According to RPBE, C incorporated on the S sublattice paired with F incorporated on the S sublattice (C_{S}–F_{S}) in 2H-molybdenum(IV) sulfide (2H polytype, lattice fixed to experiment, defect charge -1, point group Cs) has a mean distance from C to 3 Mo neighbours (for the defect's C) of 1.982 Å and a mean distance from F to 2 Mo neighbours (for the defect's F) of 2.262 Å.